Calculated properties

Crystal	System	Method	Remark	s-orbital spin population in the atom's PAW sphere [electrons]	n<sub>p</sub>↑ − n<sub>p</sub>↓ within the atomic PAW sphere [electrons]	on-site d spin population (PAW sphere) [electrons]
low-density a-InGaZnO<sub>4</sub> (ρ = 5.24 g/cm³)	In atom (neighbours O at 2.09, 2.11, 2.16 and 2.34 Å; nearest metal Ga at 3.05 Å; 3.05 Å from the defect) with the most spin in its sphere at an O vacancy holding one H (charge 0; as H on metal; the missing O was bonded to 1 In, 1 Ga and 1 Zn; nearest metals Ga at 1.7 Å, Zn at 1.9 Å, Zn at 2.9 Å, In at 3.1 Å and In at 3.6 Å)	DFT (r2SCAN)	a learned potential made the glass; it may ionize in a larger cell	0.137	0.059	0.000